First-principles data

Ru₂TaIn (No. 225), temperature: 300 by Boltzmann equation in PET-MAD, on a structure that the potential relaxed and DFT didn't (remark: without scattering by electrons) -> mean lattice thermal conductivity κ_L at 300 K (BTE, machine learning potential) 19.52 W/m-K, κ_L along the highest-κ_L direction (BTE, MLIP, 300 K) 19.52 W/m-K, lattice thermal conductivity along the least conductive direction at 300 K (BTE, machine-learned potential) 19.52 W/m-K, lattice thermal conductivity anisotropy ratio κ_max/κ_min at 300 K (BTE, machine-learned potential) 1.00, mean lattice contribution to the thermal conductivity at 300 K with all elements monoisotopic (Boltzmann equation, machine-learnt potential) 21.19 W/m-K, lattice thermal conductivity κ_a at 300 K (Boltzmann transport, ML potential) 19.52 W/m-K